Crystal  Symmetry  System  Theory  Remark  Result
CaPd2PAs  I4mm  (100) surface, 4.2 Å film  rMS-RPBEl  -  DOS within ~0.2 eV of E_F 0.315 states/eV per atom
La-Cr-Ga compound La2CrGa6  Fm-3m  (110) surface, 6.3 Å film  DFT-PBEsol  not the ground state  work function Φ 3.97 eV